Computed values

| crystal | symmetry | system | method | remark | result |
|---|---|---|---|---|---|
| bixbyite indium oxide | Ia-3 | substitutional Mg on the In site, charge 0, spin 1/2, on the In site with 6 O at a mean 2.19 Å, about C2 symmetry, nucleus: In with 5 O at 2.12 to 2.21 Å, 2.51 Å from the atom with the most spin, mean of 2 alike | PBEsol on HSE06 geometries | a lower, rearranged state exists | ¹¹⁵In nuclear quadrupole coupling constant -109 MHz; site spin magnetisation (Voronoi-cell integration) 0.002 electrons |
| InGaZnO4 | P2/m | vacancy of In, Ga and Zn ordered in rows, charge 0, spin 1/2, on the In site with 6 O at a mean 2.19 Å, about C1 symmetry, nucleus: In with 6 O at 2.08 to 2.39 Å, 3.13 Å from the atom with the most spin | HSE | the state is in doubt | ¹¹⁵In nuclear quadrupole coupling constant 209 MHz; η_EFG 0.45; site spin magnetisation (Voronoi-cell integration) -0.001 electrons; net s-electron spin within the atom's projector augmented-wave sphere -0.001 electrons; p-orbital spin population in the atom's PAW sphere -0.001 electrons |